{"compound": "CuHg2BSe4", "space_group": "No. 121", "method": "r2SCAN+rVV10", "density ρ [g/cc]": 7.35, "decomposition energy (negative if stable) [meV atom⁻¹]": 78, "E_coh [eV/atom]": 2.98}
{"compound": "Sm2W3Si4 (samarium tungsten silicide)", "space_group": "No. 14", "method": "r2SCAN, from the Fermi surface", "average plasma frequency [eV]": 2.15}
{"compound": "Ba3Fe3Ge2TaO14", "space_group": "P321", "method": "HSE06", "volume per atom [A^3/atom]": 15.0}
{"compound": "LiTa3O8 (lithium tantalum oxide)", "space_group": "No. 3", "method": "r2SCAN", "modulus of rigidity (G) [GPa]": 71, "elastic modulus [GPa]": 182}
{"compound": "Mn-Fe-Ga compound Mn4FeGa", "space_group": "No. 8", "method": "r2SCAN", "ΔHf [eV/atom]": -0.08}
{"compound": "Zr2O (zirconium oxide)", "space_group": "No. 149", "system": "(11-21) face", "method": "PBEsol", "surface energy [J/m^2]": 1.87}
{"compound": "BaW2O6 (barium tungsten oxide)", "space_group": "No. 12", "method": "HSE06", "calculated minimum vertical gap between the valence and conduction bands [eV]": 2.60, "density ρ [g/cc]": 7.35, "decomposition energy (negative if stable) [meV atom⁻¹]": 56}
{"compound": "stannite-type Cu2HgSnS4", "system": "(001) face", "method": "r2SCAN+rVV10", "ionization potential [eV]": 5.17}